DFT results

According to PET-OMat-S (machine-learned potential), marcasite-type RuSb2 (remark: without LO-TO splitting) has a highest phonon wavenumber at q = 0 (without LO–TO splitting) of 235 cm⁻¹. According to revPBE, ordered MnSe0.5Te0.5 (P-6m2, hexagonal) (+1% (11-20) biaxial strain) (remark: doubtful) has a D(E) averaged from about 0.2 eV below to about 0.2 eV above EF of 0.062 states/eV per atom.